First-principles data

## GeVO4 in I-4, No. 82
r2SCAN+U shifted to the HSE06 gap results
refractive index at 589 nm (E ⊥ c): 1.76
n (E ∥ c, λ = 589 nm): 1.75

## Ca2Au3 in Immm
r2SCAN meta-GGA results
optical dielectric constant (real part, 633 nm): -11
Im(ε) at 633 nm: 12

## Na4AgTeO6 in C2/c, No. 15
r2SCAN meta-GGA results
ΔEf: -1.5 eV/atom

## C15 GdMg2
r2SCAN meta-GGA results
largest sphere-integrated spin magnetic moment: 7.65 μ_B

## Mg3ZrAg4 in P4/mmm, No. 123
r2SCAN meta-GGA results
μ0M: 0.061 T
spin polarization at the Fermi level: 1 %

## CsLiHfF6 in P-31c, No. 163
HSE06 hybrid DFT results
theoretical smallest direct band-gap energy Eg,dir: 9.12 eV
theoretical band gap including spin-orbit coupling: 9.07 eV
theoretical Eg^dir (with SOC): 9.07 eV

## UPuNiPt in F-43m, No. 216
r2SCAN meta-GGA results
Bader partial charge averaged over U sites: 1.06 e
Bader partial charge averaged over Pu sites: 0.68 e
Bader partial charge averaged over Ni sites: -0.38 e
Bader partial charge averaged over Pt sites: -1.35 e

## CaLa2Te4 in I-42d
r2SCAN+rVV10 results
elastic shear modulus: 26.1 GPa
elastic modulus: 66.4 GPa
Poisson's coefficient ν: 0.27
density: 6.13 g cm⁻³
bulk modulus (K): 48.5 GPa
universal anisotropy index A^U: 0.35

## La8Zn2Al in C2/m
r2SCAN meta-GGA results
width of the photon-energy range with hyperbolic dispersion: 0.00 eV
average interband ε₂ between 800 and 2500 nm: 56

## La2Pt6BSb in Cm, No. 8
r2SCAN meta-GGA results
N(EF) with SOC: 0.43 per eV per atom

## Ba3Cu2Sb4 in C2/m, No. 12
r2SCAN+rVV10 results
reflectance trough wavelength: 720 nm
reflectance at the dip: 31 %

## YCu2Sn in P63/mmc
r2SCAN meta-GGA results
worst-axis resistivity scaling figure of merit ρ0 × λ: 31.1 ×10⁻¹⁶ Ω m²

## C12H28N6NiS2 in P-1, No. 2
r2SCAN+rVV10 results
Bader partial charge averaged over N sites: -1.19 e
Bader partial charge averaged over H sites: 0.08 e
Bader partial charge averaged over Ni sites: 1.23 e
Bader partial charge averaged over C sites: 0.29 e
Bader partial charge averaged over S sites: 0.12 e

## Sc12Ni5Sb in Immm
r2SCAN meta-GGA results
μ0M: 0.045 T
spin polarization at the Fermi level: 11 %

## C6H8N10 in P2_1/c, No. 14
r2SCAN+rVV10 results
conduction-band effective mass: 3.80 mₑ

## MgRu4Si3 in P4/mmm, No. 123
r2SCAN meta-GGA results
worst-axis resistivity scaling figure of merit ρ0 × λ: 10.5 ×10⁻¹⁶ Ω m²

## Ni4Pt4Cu in I4/mmm
r2SCAN meta-GGA results
theoretical band gap including spin-orbit coupling: 0.00 eV

## Sr3Ni2Zn2P4 in P-3m1, No. 164
r2SCAN meta-GGA results
V/N: 20 A^3/atom

## CuGaGeTe4 in I-4
HSE06 hybrid DFT results
theoretical smallest direct band-gap energy Eg,dir: 1.26 eV
theoretical band gap including spin-orbit coupling: 0.53 eV
theoretical Eg^dir (with SOC): 0.96 eV

## Pd2Au6Sn in P42/mnm
r2SCAN meta-GGA results
imaginary part of the dielectric constant due to interband transitions at 0.5 eV: 138
imaginary part of the dielectric constant due to interband transitions at 0.75 eV: 64
imaginary part of the dielectric constant due to interband transitions at 1 eV: 31
imaginary part of the dielectric constant due to interband transitions at 1.25 eV: 16
imaginary part of the dielectric constant due to interband transitions at 1.5 eV: 13
imaginary part of the dielectric constant due to interband transitions at 2 eV: 10

## Ca2LaVN4 in Pmn2_1, No. 31
r2SCAN meta-GGA results
theoretical band-gap energy: 2.1 eV

## cesium dodecachlorododecaborate in R-3, No. 148
r2SCAN meta-GGA results
elastic shear modulus: 3.2 GPa
elastic modulus: 8.4 GPa
Poisson's coefficient ν: 0.29
density: 2.23 g cm⁻³
bulk modulus (K): 6.4 GPa
universal anisotropy index A^U: 0.54

## Hf4Co3Ni in R-3m, No. 166
r2SCAN meta-GGA results
Ni magnetic moment: -0.51 μ_B

## TeSe in P212121
r2SCAN+rVV10 results
theoretical smallest direct band-gap energy Eg,dir: 1.13 eV
theoretical band gap including spin-orbit coupling: 0.83 eV
measured: Se0.5Te0.5 (alloy, P3121): optical gap 0.75 eV (approximate, nominal composition, optical absorption)

## Sc4MgPdCu2 in R-3m, No. 166
r2SCAN meta-GGA results
distance between the nearest scandium and palladium atoms: 2.73 Å
distance between the nearest scandium and copper atoms: 2.77 Å
distance between the nearest scandium and magnesium atoms: 2.95 Å

## Rb3Y2NpTe6 in C2/m
r2SCAN+rVV10 results
distance between the nearest yttrium and tellurium atoms: 3.10 Å
distance between the nearest neptunium and tellurium atoms: 3.17 Å
distance between the nearest rubidium and tellurium atoms: 3.58 Å

## Sc8PSe3S4 in R-3m
r2SCAN meta-GGA results
principal EFG component Vzz at the P site: 0.05 ×10²¹ V/m²
asymmetry parameter η of the P EFG tensor: 0.00
principal EFG component Vzz at the Se site: 1.68 ×10²¹ V/m²
asymmetry parameter η of the Se EFG tensor: 0.69

## SmCoSb3 in Pbcm, No. 57
r2SCAN meta-GGA results
DOS at the Fermi level: 0.43 per eV per atom

## CoPtZn2 in Fm-3m
r2SCAN meta-GGA results
abs. cross section per particle volume (small sphere in water, 400–700 nm): 20 μm²/μm³
abs. cross section per particle volume (small sphere in water, 700–1350 nm): 3.6 μm²/μm³

## ordered Cs2Rb0.5Na0.5Bi in P-6m2, No. 187
r2SCAN+rVV10 shifted to the HSE06 gap results
refractive index in the long-wavelength limit: 2.81
electronic contribution to the dielectric constant: 7.87
refractive index n (λ = 589 nm): 2.91
Δn(λ → ∞): 0.049
birefringence at a wavelength of 589 nm: 0.730
absorption threshold for vertical transitions at α = 1 μm⁻¹: 0.81 eV

## La4Ti3O8S4 in C2, No. 5
r2SCAN meta-GGA results
distance between the nearest titanium and oxygen atoms: 1.77 Å
distance between the nearest titanium and sulfur atoms: 2.34 Å
distance between the nearest lanthanum and oxygen atoms: 2.49 Å
distance between the nearest lanthanum and sulfur atoms: 2.88 Å

## Sr3RhBi3 in C2/m, No. 12
r2SCAN+rVV10 results
Sr 4d contribution to N(EF) in states per eV per Sr atom: 0.28
Rh 4d contribution to N(EF) in states per eV per Rh atom: 0.93
Bi 6s contribution to N(EF) in states per eV per Bi atom: 0.019
Bi 6p contribution to N(EF) in states per eV per Bi atom: 0.48